[PW91] hexagonal BiMn₂Sb (space group P6̄m2, no. 187): net magnetization = 1.7 Bohr magnetons per atom
[MACE-MPA-0 (machine-learned potential)] Ruddlesden–Popper Ba₃O₇Zr₂, neutral V_O center (site 3 of 3), pure-element reservoirs, 24-atom supercell: defect formation energy = 6.0 eV
[GGA-PBE] Ti2Ag (space group I4/mmm), (101) surface, 11.4 Å film: calculated energy band gap = 0.0 eV
[RPBE] rhombohedral Li₂NO₆P (space group R32, no. 155) (remark: doubtful: it includes the strain energy of another functional's geometry): heat of formation = -1.4 eV per atom
[GGA-PBEsol] InAlN2 (space group Pna21), (010) surface, 10.0 Å film: surface energy = 1.9 J/m2
[r2SCAN meta-GGA] hexagonal ordered Ta₀.₅Nb₀.₅N (space group P6̄m2, no. 187), (112̄0) facet, 7.3-Å-thick slab (remark: doubtful: it includes the strain energy of another functional's geometry): surface energy = 3.3 J/m2
[MACE-MPA-0 (machine-learned potential)] 1T-S₂Ti, neutral Tiᵢ center, biaxially strained by +3% in the (0001) plane, supercell of 27 atoms, sulfur-rich (remark: doubtful: it includes the strain energy of another functional's geometry): defect formation energy = 0.6 eV
[GGA-PBEsol] FeB-type NiY, (010) facet, 4.1-Å-thick slab (remark: doubtful): vacuum work function = 3.2 eV